Calculated properties

Formula  Symmetry  System  Method  Result
Mo3Cr4  I4/mmm  (110) surface, thickness t = 6.3 Å  DFT (r2SCAN)  calculated VBM–CBM gap 0.00 eV
Ca2AuO2Br  R-3m  -  MACE-MPA-0 (machine-learned potential)  lowest optical phonon frequency at Γ (imaginary shown as negative) 61.11 cm⁻¹
ordered Fe3Sn0.5Si0.5  P4/mmm  -  BEEF-vdW  density of states N(E) averaged over approximately E_F ± 0.4 eV 0.835 states/eV per atom; electron spin polarization in an energy window around E_F -24.35 %; highest spin magnetic moment among all atomic sites 2.613 μ_B
Sr2CaAu2  P4/mbm  (101) surface, thickness t = 11.8 Å  MS-PBEl  work function Φ 2.62 eV
Rb2PdO2  Immm  N-on-O substitution (N_O), site fraction 1/14  DFT-PBEsol  substitutional energy 3.38 eV
InAl3GaBP6  Cm  -  hybrid DFT (HSE06)  average distance between Ga and its 4 nearest neighbours 2.337 Å; average distance between Al and its 4 nearest neighbours 2.374 Å
YAgSe2  P-421m  (100) surface, 6.6 Å film  hybrid DFT (HSE06)  nearest-neighbor distance averaged over all atoms 2.566 Å; film thickness t from the outermost nuclear positions 6.459 Å; minimum interatomic distance 2.484 Å
Cs2CdAsH  P21/m  (100) surface, thickness t = 14.5 Å  DFT (r2SCAN)  E_vac − E_CBM 0.57 eV